With r²SCAN, we obtain for a chromium interstitial defect (Cr(i)) in tetragonal TiBaO3 (remark: the perfect host is probably unstable at 0 K; a lower state may be missing) a unpaired electrons (charge +6) of 0.0, a unpaired electrons (charge +5) of 1, a unpaired electrons (charge +4) of 2, a unpaired electrons (charge +3) of 3, a unpaired electrons (charge +2) of 4 and a local moment on the Cr atom (charge +5, in its PAW sphere) of 0.95 μB. With LAK + Landauer transport, we obtain for the (110) twin boundary in the C54 phase of TiSi2 (axes chosen with a < b < c) (remark: the same calculation in r2SCAN missed its lab check on pure metals' clean boundaries; a lower structure may exist) a specific resistance of 1.78 fΩ m², a mean electron reflection probability of 54.1 % and a Landauer conductance per area of 0.3028 ×10¹⁵ S/m². Calculations on an In atom (neighbours O at 2.05, 2.07, 2.25, 2.41 and 2.53 Å; nearest metal In at 3.34 Å; 1.97 Å from the defect) at an O vacancy (charge +1; the missing O was bonded to 2 In and 1 Ga; nearest metals In at 1.9 Å, In at 2.0 Å, Ga at 2.6 Å, Ga at 2.7 Å and In at 3.5 Å) in amorphous InGaZnO4 with HSE06 on r2SCAN geometries (remark: not checked against measurements; a learned potential made the glass; this method's Ga and In couplings were 30 to 70% too small in two measured radicals; the isotropic part lacks core polarization) yield an isotropic ¹¹⁵In hyperfine coupling of 1698 MHz, a principal ¹¹⁵In hyperfine value (smallest in size) of 1638 MHz, a principal ¹¹⁵In hyperfine value (middle in size) of 1641 MHz and a principal ¹¹⁵In hyperfine value (largest in size) of 1813 MHz. With PBEsol on r2SCAN geometries, we obtain for the recoil ejection of F from the surface of surface formed when 13.5 F atoms per nm² are added to clean Si(100) with p(2×2) dimer buckling (outermost F atom with 1 F-Si bond to the surface, recoil along the outward surface normal, 1.18 nm² cell, 0 K) (remark: the same calculation in r2SCAN missed its lab check on differences between elements' cohesive energies) a frozen-atom removal energy (to take neutral F far away with every atom frozen) of 6.10 eV. With ωB97X-D3(BJ), we obtain for gaseous RhO (name: rhodium monoxide) a Hirshfeld charge on the Rh atom of 0.33 e, a Hirshfeld charge on the O atom of -0.33 e, a Hirshfeld spin population on the Rh atom of 2.07 and a Hirshfeld spin population on the O atom of 0.93. Calculations on CH2CO* → CH2C* + O* on Mo(111) with rev-vdW-DF2 yield a C-O distance in the transition state (breaking bond) of 1.71 Å, a magnitude of the transition state's imaginary frequency (rigid slab) of 419 cm-1, a net Bader charge on the adsorbate in the transition state of -1.61 e and a zero-point correction to the forward barrier of -0.08 eV. Calculations on C on O's site next to C on O's site in monoclinic HfO2 (P21/c) (charge +2, on the O site with 3 Hf at 2.04 to 2.14 Å, atom: C with 1 C at 1.25 Å and 3 Hf at 2.34 to 2.76 Å, part of the defect) with r2SCAN ΔSCF (remark: such values missed their lab check) yield a core-level C 1s binding-energy shift (relative to interstitial C at charge +4) of -7.77 eV, an initial-state part of the C 1s shift (relative to interstitial C at charge +4) of -6.84 eV and a final-state (screening) part of the C 1s shift (relative to interstitial C at charge +4) of -0.93 eV. With r²SCAN, we obtain for zincblende Al0.67Sc0.33N with 16.7% In cation substitution (stress-free, Al24Sc16In8N48 SQS supercell, one configuration) (remark: not checked against measurements) a lattice constant a of 4.638 Å. Calculations on the reaction between adsorbed CpTiCl3 and adsorbed AlCl2 to form adsorbed CpTiCl2 and AlCl3 on γ-TiAl(110) with Al termination with harmonic transition-state theory on optB88-vdW//rev-vdW-DF2 (remark: the same calculation in rev-vdW-DF2 missed its lab check on barriers; the program warned about an electronic state; the saddle is only one stage's, and another may be higher; a lower minimum lies just before the saddle; DFT didn't follow the whole path) yield a log10 of the forward rate constant in s⁻¹ (200 °C, per site at unit coverages) of 10.9, a log10 of the forward rate constant in s⁻¹ (300 °C, per site at unit coverages) of 11.1 and a log10 of the forward rate constant in s⁻¹ (400 °C, per site at unit coverages) of 11.3. Calculations on atomic O adsorbed on hydroxylated monoclinic ZrO2(001), with 7.5 bridging OH per nm² (coverage 0.93 per nm²) with HSE06-D3//r2SCAN+rVV10 (remark: not checked against measurements; a bond of the surface opens) yield an adsorption energy (negative if bound) of -2.10 eV and an adsorption energy (against half a free O2 molecule) of 0.61 eV. With harmonic transition-state theory on r2SCAN+rVV10//rev-vdW-DF2, we obtain for the reaction CCH2CH2CCCHCHC* + O* → CCHCH2CCCHCHC* + OH* on the Ru(0001) surface (remark: the same calculation in rev-vdW-DF2 missed its lab check on barriers) a log10 of the forward rate constant in s⁻¹ (200 °C, per site at unit coverages) of -4.0, a log10 of the forward rate constant in s⁻¹ (300 °C, per site at unit coverages) of -0.9, a log10 of the forward rate constant in s⁻¹ (400 °C, per site at unit coverages) of 1.2 and a log10 of the backward rate constant in s⁻¹ (300 °C, per site at unit coverages) of 3.8. Calculations on SeO2(OH)⁻ formation through loss of neutral OH in DEA to gaseous SeO2(OH)2 with ωB97M-V//ωB97X-D3(BJ) (remark: not checked against measurements) yield a thermochemical threshold energy at 0 K of -1.14 eV. With HSE06 on r2SCAN geometries, we obtain for an O atom (bonded to 3 In; 3.12 Å from the defect) at an O vacancy (charge 0; the missing O was bonded to 3 In; nearest metals In at 1.9 Å, In at 2.4 Å, In at 3.1 Å, In at 3.7 Å and In at 3.8 Å) in amorphous In2O3 (remark: such values missed their lab check; a learned potential made the glass; the structure isn't a minimum in HSE06; it may ionize in a larger cell; includes a lasting rearrangement of the glass) a quadrupole coupling C_Q of ¹⁷O of 4.59 MHz. With HSE06, we obtain for Li on Ga's site in wurtzite GaN (P63mc) (charge -1, spin 1/2, about C3v symmetry, nucleus: N with 3 Ga at 1.94 Å, with the most spin) a net p spin on the atom (in its PAW sphere) of 0.518 electrons. With optB88-vdW//r2SCAN+rVV10, we obtain for the reaction O-[C8H11O2Si]* + Hf(NMe2)4 → O-Hf(NMe2)3* + [C8H11O2Si]NMe2 (Hf(NMe2)4 = tetrakis(dimethylamido)hafnium) at a full inhibitor layer of trimethoxy(phenyl)silane (bound by SiPh(OMe)3 + H* → SiC8H11O2* + CH4O; 2.1 per nm²) on a-SiO2 slab with 4.1 surface OH per nm² (supercell area of 1.45 nm²) (remark: not checked against measurements; one patch of a glass that a learned potential made; the slab has a lower form) a transition-state energy (relative to the separated reactants) of 0.43 eV, an activation barrier (from the adsorbed state) of 1.57 eV, a reaction energy (from the separated reactants to the adsorbed products) of -0.33 eV and a reaction energy (from the separated reactants to the separated products) of -0.36 eV. With ωB97X-D3(BJ), we obtain for gaseous BiBr2⁻ (triplet, anion of: bismuth dibromide) a Hirshfeld charge on the Bi atom of 0.04 e, a Hirshfeld charge on each Br atom of -0.52 e, a Hirshfeld spin population on the Bi atom of 1.79 and a Hirshfeld spin population on each Br atom of 0.10. Calculations on gaseous Ga(NCO)3 (name: tris(isocyanato)gallium) with ωB97X-D3(BJ) yield a Ga-N distance (center to ligand) of 1.810 Å and a N-Ga-N angle of 120 degrees. Calculations on an isolated pair of neutral Cl and Ca atoms (lowest electronic state found, classical scattering by the repulsive part of the potential, by centre-of-mass energy) with scalar-relativistic PBE0 (remark: not checked against measurements) yield a momentum-transfer cross section (at 100 eV) of 3.51 Å², a momentum-transfer cross section (at 300 eV) of 2.01 Å², a momentum-transfer cross section (at 1000 eV) of 0.900 Å² and a momentum-transfer cross section (at 3000 eV) of 0.391 Å². Calculations on a surface Al atom (bonded to 3 N, and to C of the adsorbate; level with the adsorbate-free surface's top heavy atom) beside reacted AlMe3 (split into C2H6Al (on Al and N) and CH3 (on Al)) on clean AlN(10-10) surface (1.08 nm⁻² coverage) with HSE06 ΔSCF on r2SCAN+rVV10 geometries (remark: its lab check passed, but had no case like this; other products may be lower) yield a core-level Al 2p3/2 binding-energy shift (relative to the substrate's own line) of 0.81 eV. Calculations on wurtzite Zn0.67Mg0.33O with Be on 16.7% of the cation sites (stress-free, one quasi-random Zn24Mg16Be8O48 cell, single domain) with r²SCAN (remark: not checked against measurements) yield a piezoelectric constant e33 of 1.37 C/m², a piezoelectric constant e31 of -0.61 C/m², a piezoelectric constant e15 of -0.42 C/m² and a piezoelectric constant e31,f of a clamped film of -1.31 C/m². Calculations on the reaction Hf(NMe2)4 → C8H23HfN4* + H* (by C-H scission; Hf(NMe2)4 = tetrakis(dimethylamido)hafnium) at a full inhibitor layer of (dimethylamino)trimethylsilane (bound by SiMe3(NMe2) → SiC5H14N* + ½ H2; 1.8 per nm²) on bare Pt(111) slab (supercell area of 1.67 nm²) with r2SCAN+rVV10 (remark: not checked against measurements) yield a reaction energy (from the separated reactants to the adsorbed products) of -0.28 eV. With CCSD(T)//ωB97X-D3(BJ), we obtain for gaseous Se(NMe2)2 (name: bis(dimethylamido)selenium) (remark: not checked against measurements; the ion is at best metastable) an adiabatic electron affinity of -0.01 eV and an anion vertical detachment energy of 1.29 eV. Calculations on neutral loss of SiCl3 on electron ionization of gaseous Al(SiCl3)Cl2 (products: AlCl2⁺ + SiCl3 + 2 e⁻) with r2SCAN-D4//ωB97X-D3(BJ) (remark: not checked against measurements) yield a thermochemical threshold energy at 0 K of 10.69 eV. Calculations on the V_W vacancy in freestanding 1L-WS2 (2H phase) at biaxial strain ε = +2% (tensile) with rev-vdW-DF2 yield a most stable charge with Fermi level in mid gap of 0.00 e.